DFT results

3C-carborundum [F-43m, #216], Au substitutional on C (Au(C)), defect charge +3, concentration 1e20 cm⁻³, carrier-phonon scattering not included; r2SCAN + T-matrix and Boltzmann transport (remark: this method missed its lab check on dopants that give free carriers); mean phonon-defect scattering rate from the mass change alone (2 THz): 4.8 ns⁻¹; mean phonon-defect scattering rate from the mass change alone (3 THz): 68 ns⁻¹; mean phonon-defect scattering rate from the mass change alone (4 THz): 880 ns⁻¹; mean phonon-defect scattering rate from the mass change alone (6 THz): 130 ns⁻¹; mean phonon-defect scattering rate from the mass change alone (8 THz): 65 ns⁻¹; mean phonon-defect scattering rate from the mass change alone (12 THz): 79 ns⁻¹